First-principles data

When molybdenum replacing tungsten (4-fold site) in monoclinic ErAgW2O8 (space group C2/m) (1 in 4) is calculated with DFT-PBEsol, the lattice parameter a is 9.806 angstrom, the unit cell dimension b is 10.66 angstrom, the lattice constant c is 7.153 angstrom, the ⟨d⟩ from the doped site to its 4 NNs is 1.819 angstrom and the ΔV/V (per-atom volumes) is -0.257 %.
We ran DFT-PBEsol on the monoclinic Co2Ag3Al3(010) surface (space group Cm) (4.3 Å film) and found that its WF is 4.2 eV.
We ran DFT-PBEsol on the tetragonal YSc4N5(100) surface (space group I4/m) (3.6 Å film) and found that its electron affinity (EA) is 2.5 eV.
We ran HISS on the tetragonal PdNi4(101) surface (space group I4/mmm) (10.1 Å film) (remark: doubtful) and found that its WF is 4.3 eV.
We ran DFT (LDA) on monoclinic PtTaNbS4Se2 (space group Cm) and found that its formation energy is -1.0 eV/atom.
When cubic dicalcium stannide is calculated with PBEsol+D3(BJ) (remark: doubtful: it includes the strain energy of another functional's geometry), the formation energy is -0.7 eV/atom.
When copper replacing molybdenum in Cr3Si-type trimolybdenum silicide (1 in 24) is calculated with DFT (r2SCAN), the N(E) within ~0.4 eV of EF is 0.486 states/eV per atom.
When a neutral lanthanum vacancy (6-fold site) in triclinic La5B2N4O2 (space group P-1) (26-atom cell, from the pure elements) is calculated with MACE-MPA-0 (machine-learned potential), the formation energy E_f is 2.4 eV.
When tetragonal Fe2PtNi2 (space group P4mm) is calculated with MACE-MPA-0 (machine-learned potential), the formation energy is -0.1 eV/atom.
When arsenic replacing sulfur (site 4 of 5) in trigonal Hf2Sn2S5Se3 (space group P3m1) (1 in 15) is calculated with HSE06+D3(BJ) (remark: doubtful), the calculated width of the largest electronic gap close to EF is 1.111 eV, the total spin moment per cell is 0.000 μB and the maximum local spin moment is 0.001 μB.
We ran WC on cubic ZrRh2Cu (space group Fm-3m) and found that its N(E) within ~0.4 eV of EF is 0.734 states/eV per atom.
When orthorhombic Hf6TiMoC6N2 (space group Imm2) is calculated with PET-OMat-S (machine-learned potential), the formation energy is -1.1 eV/atom.
When triclinic SrAg2BiF8 (space group P-1) is calculated with r2SCAN-L, the N(E) within ~0.4 eV of EF is 0.510 states/eV per atom.
We ran hybrid DFT (HSE06) on a two-dimensional crystal of CrMnSe4 and found that its maximum local spin moment is 3.626 μB.
When the (001) face of cubic manganese hexafluorotitanate (MnTiF6) (space group Fm-3m) (7.9 Å film) is calculated with HISS, the electron affinity (EA) is 4.4 eV.
When copper replacing palladium in rhombohedral CaPd2NiGa4 (space group R-3m) (1 in 8) is calculated with hybrid DFT (HSE06) (remark: doubtful), the ΔE_sub is 1.2 eV.